Computed values

Task: estimate the optB88-vdW result for the (100) face of ordered Ga0.8Al0.2As (space group No. 44) (thickness t = 6.0 Å) (remark: doubtful: it includes the strain energy of another functional's geometry).
Answer: E_surf 0.81 J m-2

Task: estimate the GAM result for the (001) face of MgCaF4 (space group No. 15) (thickness t = 7.8 Å) (remark: doubtful: it includes the strain energy of another functional's geometry).
Answer: E_surf 0.62 J m-2

Task: estimate the HSE06 result for the (010) surface of Sn6S2SeTe3 (space group C2/m) (12.9 Å film) (remark: doubtful: it includes the strain energy of another functional's geometry).
Answer: E_surf 0.11 J m-2

Task: estimate the PBEsol result for the (100) face of Ga5NP4 (space group No. 44) (thickness t = 5.6 Å).
Answer: E_surf 0.91 J m-2

Q: What does mBEEF give for the (001) face of Ni4Pt5 (space group No. 12) (thickness t = 7.6 Å) (remark: doubtful: it includes the strain energy of another functional's geometry)?
A: The E_surf is 1.94 J m-2.

Q: What does PBEsol give for the (100) face of Ni3CaSb2 (space group No. 12) (thickness t = 7.1 Å)?
A: The E_surf is 1.18 J m-2.

Q: What does HSE06 give for the (100) face of Cu2Au3Pd3 (space group No. 71) (thickness t = 5.9 Å) (remark: doubtful: it includes the strain energy of another functional's geometry)?
A: The E_surf is 1.38 J m-2.

Q: What does r2SCAN give for the (10-10) face of Pt2Sc3 (space group No. 164) (thickness t = 7.9 Å)?
A: The E_surf is 1.78 J m-2.

Q: What does r2SCAN+rVV10 give for the (11-20) surface of Sc4PtNi2Au (space group R-3m) (11.4 Å film) (remark: doubtful: it includes the strain energy of another functional's geometry)?
A: The E_surf is 1.54 J m-2.

Task: estimate the HSE06 result for the (100) face of Zr2Sc6O (space group No. 12) (thickness t = 17.4 Å) (remark: doubtful: it includes the strain energy of another functional's geometry).
Answer: E_surf 1.36 J m-2

Task: estimate the PBEsol+D3(BJ) result for the (100) face of ordered AlP0.5As0.5 (space group No. 31) (thickness t = 9.8 Å) (remark: doubtful: it includes the strain energy of another functional's geometry).
Answer: E_surf 1.10 J m-2

Task: estimate the r2SCAN+D3(BJ)-ATM+SOC result for the (100) face of Ga2AgRhLa (space group No. 129) (thickness t = 8.6 Å) (remark: doubtful: it includes the strain energy of another functional's geometry).
Answer: E_surf 1.36 J m-2